DFT results

Formula	System	Method	Remark	Result
thermal ALD of NiSi2 on Si-terminated NiSi2(111) from Ni(Me-amd)2, then Si2H6	doses: 10 Pa for 2 s then 100 Pa for 10 s, with 5 s purges, Me-amd: N,N'-dimethylacetamidinate	a mean-field microkinetic model on r2SCAN+rVV10//rev-vdW-DF2 (worse than guessing on published processes)	this model missed its lab check; growth from the precursor alone may be false; the precursor already loosens a ligand as it lands; the model has no sink for the precursor's carbon, so any that stays limits growth; saturation is unsure, as dense layers rebuild the surface; no growth of NiSi2, with solid Si3N4 favoured; that may be false, as this functional puts deposition too far uphill	net Ni growth per cycle (100 °C) 0.00 atoms/nm²; net Si growth per cycle (100 °C) 0.00 atoms/nm²
thermal ALD of Ni2Si on Ni-terminated δ-Ni2Si(100) (b < a < c setting) using Ni(CO)4 followed by Si2H6	doses: 10 Pa for 2 s then 100 Pa for 10 s, with 5 s purges	a mean-field microkinetic model on RPBE//rev-vdW-DF2 (worse than guessing on published processes)	this model missed its lab check; growth from the precursor alone may be false; the model has no sink for the precursor's carbon, so any that stays limits growth; saturation is unsure, as dense layers rebuild the surface; unlimited, CVD-like growth from an endless supply of gas, off the film's composition, with solid C favoured; the amount may depend on the film's assumed reach	net Ni growth per cycle (100 °C) 140 atoms/nm²; net Si growth per cycle (100 °C) 280 atoms/nm²
three-pulse thermal ALD process for NiSi with Ni(CO)4 first, SiH4 second and H2 third on Ni- and Si-co-terminated NiSi(111)	doses: 10 Pa for 2 s then 100 Pa for 10 s then 100 Pa for 10 s, with 5 s purges	a mean-field microkinetic model on RPBE//rev-vdW-DF2 (worse than guessing on published processes)	this model missed its lab check; growth from the precursor alone may be false; the model has no sink for the precursor's carbon, so any that stays limits growth; no growth of NiSi; that may be false, as this functional puts deposition too far uphill; not yet steady	net Ni growth per cycle (200 °C) 0.0090 atoms/nm²; net Si growth per cycle (200 °C) 0.011 atoms/nm²; net Ni growth per cycle (300 °C) 0.00 atoms/nm²; net Si growth per cycle (300 °C) 0.044 atoms/nm²